Simulation summary

Crystal & Symmetry & System & Functional & Result \\
\hline
Zr$_2$Pd$_9$Ga & P4/mmm & - & r2SCAN meta-GGA & permittivity at 633 nm (ε1) 14; permittivity at 633 nm (ε2) 41 \\
Ca$_2$MgIr$_3$Si$_4$ & P$\bar{4}$m2 & - & r2SCAN meta-GGA & states at the Fermi level 0.51 per eV per atom \\
CuSn(SO$_4$)$_2$ & P$\bar{1}$ & - & r2SCAN meta-GGA & elastic constant (C45) 4.3 GPa; elastic constant (C46) 1.6 GPa; elastic constant (C56) 8.2 GPa \\
Co2VAl & Fm-3m & - & r2SCAN meta-GGA & bulk modulus 206 GPa \\
Sr$_5$BiAs$_2$ & I4/mcm & - & r2SCAN+rVV10 & field gradient Vzz (Bi) -7.93 ×10²¹ V/m²; field gradient's asymmetry (Bi) 0.00; quadrupole coupling size (Bi) 80.9 MHz; highest NQR line (Bi) 13.5 MHz; field gradient Vzz (As) -4.35 ×10²¹ V/m²; field gradient's asymmetry (As) 0.38 \\
Tl$_2$UV$_2$S$_6$ & C2/m & - & r2SCAN meta-GGA & magnetisation 0.27 T \\
CoRhPd & P3m1 & - & r2SCAN meta-GGA & volume 13.4 Å³/atom \\
CaZnPI & R$\bar{3}$m & - & r2SCAN+rVV10 & distance to the next valence band 0.00 eV \\
ZrTiGa & P4/nmm & - & r2SCAN meta-GGA & mean Bader charge (Zr) 1.30 e; mean Bader charge (Ti) 0.64 e; mean Bader charge (Ga) -1.94 e \\
AgMgBr$_3$ & P$\bar{3}$1m & - & r2SCAN with spin–orbit coupling & r2SCAN gap with the coupling 3.25 eV \\
Y$_3$RhIr$_2$Ga$_2$Sn & Amm2 & - & r2SCAN meta-GGA & elastic constant (C44) 28.1 GPa; elastic constant (C55) 51.1 GPa; elastic constant (C66) 59.0 GPa \\
FeIr3 & Cmmm & 193Ir Mössbauer spectrum & r2SCAN meta-GGA & mean isomer shift against Ir metal 0.33 mm/s \\